First-principles data

With RPBE//r²SCAN+rVV10, we obtain for the reaction Al(acac)2* + F* → Al vacancy + AlF(acac)2(g) at a top Al atom (originally bonded to 4 F and 2 O) on amorphous AlOF (in a rebuilt form of the surface, 1.39 nm² cell) (remark: not checked against measurements; a state may be metastable; one site of one small amorphous model) an E_des of the etch product of 0.82 eV. Calculations on the gas-phase reaction [B(NCO)3]2 → 2 B(NCO)3 with CCSD(T)//PBE0-D3(BJ) (remark: not checked against measurements; the dimer is a loose pair) yield a Δ_dissH(298 K) of 19.6 kJ/mol. With rev-vdW-DF2, we obtain for the band of the umbrella of GeH3 bonded to Si (one mode per cell) at the reacting site after the step GeH4(g) → GeH3* + H* (at the two atoms of one dimer (bare Si and bare Si)) on clean Si0.5Ge0.5(001)-2×1 (2.5 nm² cell) (remark: the product may have lower forms) a harmonic normal-mode frequency of 747 cm⁻¹. Calculations on hexagonal CuBa [P63/mmc, hexagonal] (r2SCAN structure) with r²SCAN+SOC (remark: without dispersion, so weakly bound layers or chains may lie too far apart) yield a ballistic-limit conductance per cross-sectional area, current crossing the (0001) plane of 0.199 ×10¹⁵ S/m², a ballistic-limit conductance per cross-sectional area, current crossing the (10-10) plane of 0.222 ×10¹⁵ S/m², a ballistic-limit conductance per cross-sectional area, current crossing the (11-20) plane of 0.220 ×10¹⁵ S/m² and a ballistic-limit conductance per cross-sectional area, current crossing the (10-11) plane of 0.229 ×10¹⁵ S/m². With BEEF-vdW on rev-vdW-DF2 geometries, we obtain for an ordered monolayer of the phosphonic acid C4H11O3P (R-PO(OH)2 → RPO3H* + ½ H2, R = butyl) on unmodified copper (111) (3.64 molecules per nm², 1 per cell) (remark: this kind of calculation missed its lab check; such changes were mostly too negative) a coating-induced work function change of -0.88 eV. Calculations on V_O defect in amorphous InGaZnO4 generated with a cooling rate of 270 K/ps (mean over sites) with r2SCAN (remark: a learned potential made the glass; not checked against measurements) yield an E_a,min (single vacancy hop, q = +2) of 0.67 eV. Calculations on the reaction ethanedithiol → C2H5S2* + H* (by S-H scission; ethanedithiol = 1,2-ethanedithiol) on a-HfO2 (6.7 OH/nm²) (1.19 nm² cell, gas at 10 Pa) with transition-state theory on r²SCAN+rVV10 (remark: this method missed its lab check on sticking probabilities; one patch of a glass that a learned potential made; with estimated vibrations) yield a log₁₀ of the Arrhenius prefactor for the surface reaction starting from the adsorbed state, in s⁻¹, at 250 °C of 12.5 and a log10(k/s⁻¹) from the adsorbed state at 250 °C of 10.2. Calculations on GeI4 on hydroxylated α-cristobalite SiO2(101) with 4.9 Q3 silanols per nm² (coverage 0.61 per nm², intact) with ωB97M-V//r²SCAN+rVV10 (remark: the same calculation in r2SCAN+rVV10 missed its lab check) yield an energy of adsorption, negative when adsorption is favorable of -0.72 eV. With RPBE, we obtain for purple plague (gold dialuminide) (remark: not checked against measurements) an electron-phonon mass enhancement parameter λ of 0.362, a transport electron-phonon coupling constant λ_tr of 0.334 and an ω_log of 17.5 meV. With HSE06 on r²SCAN+rVV10 geometries, we obtain for the 180° domain boundary on (11-20) in wurtzite Al0.667Y0.333N (the armchair inversion boundary, one random arrangement of 240 sites) (remark: not checked against measurements) a domain wall energy density of 199 mJ/m² and an average activation energy per unit wall area for moving a flat domain wall by one step of 170 mJ/m². With PBEsol on rescaled RPBE geometries, we obtain for the bound vacancy–fluorine pair in cubic cobalt metal (Co) [Fm-3m, cubic] (ferromagnetic, F next to 9 Co, including the vacancy's formation, F taken from HF with release of H2) (remark: not checked against measurements) a heat of solution without zero-point correction of 3.66 eV and a dissolution energy with RPBE zero-point correction of 3.57 eV. With rev-vdW-DF2, we obtain for pseudomorphic Al on Ta(110) (remark: the same calculation in r2SCAN+rVV10 missed its lab check on wetting) a formation energy per atom of monolayer 1 relative to the unstrained bulk metal (negative = wetting) of -0.76 eV, a ΔE_f (ML 2) per atom vs. unstrained bulk metal of -0.11 eV, a ΔE_f (ML 3) per atom vs. unstrained bulk metal of 0.04 eV, a Δγ = (E_ML/sub − E_sub − N E_bulk)/A of -1.59 J/m², an E_b(1 ML) = (E_slab + N E_atom − E_ML/slab)/N of 4.11 eV and an energy change per atom on swapping the first monolayer with the substrate's outermost layer of 0.70 eV.